Simulation summary

Formula, Symmetry, Case, Method, Remark, ΔE_sub [eV]
tetragonal ZnAg5Sb, #123, "Li substitutional on Zn, 1 in 4", hybrid DFT (HSE06), -, -0.33
monoclinic TiY5N6, #12, "S substitutional on N (site 1 of 2), 1 in 18", r²SCAN+D3(BJ), doubtful: it includes the strain energy of another functional's geometry, 0.56
orthorhombic Al3Ni2Pt, #47, "In substitutional on Al (next to 6 Al, 6 Ni and 2 Pt), 1 in 12", r²SCAN+SOC, doubtful: it includes the strain energy of another functional's geometry, 1.45
cubic strontium aluminum niobate, #225, "Ge substitutional on Al, 1 in 4", MACE-MPA-0+D3(BJ) (machine-learned potential), -, 4.22
Zr5Fe2Pd, I4/mcm, "Mo substituting for Fe, 1 in 8", MS-B86bl, doubtful: it includes the strain energy of another functional's geometry, 0.82
tetragonal InAgZr2, #139, "Pb substitutional on In, 1 in 8", DFT (PBEsol), -, 0.19
D03-ordered triiron aluminide, -, "Au substitutional on Fe (next to 8 Fe), 1 in 24", MACE-MPA-0 (machine-learned potential), -, 1.31
tetragonal zirconia, -, "Ru substitutional on Zr, 1 in 16", r²SCAN+D3(BJ)-ATM, -, 9.13
orthorhombic V3C2, #63, "Fe substitutional on vanadium (4-fold site), 1 in 18", PET-OMat-S (machine-learned potential), -, 1.22
Ga4P3Sb, Amm2, "As substituting for Sb, 1 in 4", hybrid DFT (HSE06), doubtful: it includes the strain energy of another functional's geometry, -0.94
rhombohedral AlFeMnMoV, #160, "In substitutional on Al, 1 in 7", rMS-RPBEl, doubtful: it includes the strain energy of another functional's geometry, 1.93
monoclinic Li3HTeO4, #11, "Pb substitutional on Li (site 1 of 2), 1 in 12", rVV10, -, 4.36
rh-indium oxide, -, "As substitutional on In, 1 in 12", SevenNet-0 (machine-learned potential), -, 2.21
triclinic Ga6InSb7, #1, "B substitutional on Ga (site 1 of 3), 1 in 12", DFT (r2SCAN), -, 1.78
tetragonal B3As2Sb, #119, "S substitutional on As, 1 in 10", SCAN, doubtful: it includes the strain energy of another functional's geometry, 1.65
PdSe2, Pa-3, "Ta substituting for Pd, 1 in 8", DFT (PBEsol), doubtful, -0.37
MnAl6, Cmcm, "As substituting for Mn, 1 in 4", optB88-vdW, doubtful: it includes the strain energy of another functional's geometry, 2.57
La5Ru3Ga2, I213, "In substituting for Ga, 1 in 8", DFT (r2SCAN), -, 0.27
Zr4RuN2, Cmcm, "Ti substituting for Zr (next to 2 N and 2 Ru), 1 in 16", BEEF-vdW, doubtful: it includes the strain energy of another functional's geometry, 0.31
tetragonal PdPt9Ti2, #123, "Cu substitutional on Pt (site 3 of 4), 1 in 18", DFT (PBEsol), -, 0.48
Au2Cu, I4/mmm, "Ni substituting for Au, 1 in 18", DFT (PBEsol), -, 0.31
orthorhombic ScLa3O6, #36, "P substitutional on O (site 1 of 4), 1 in 24", DFT (PBEsol), -, 6.89
monoclinic ThPo2Br2, #12, "Se substitutional on Br, 1 in 12", DFT (PBEsol), -, 1.13
Bi2SSeI2, -, "Cl substituting for I (site 2 of 2) in a sheet, 1 in 12", BLYP, doubtful: it includes the strain energy of another functional's geometry, -0.61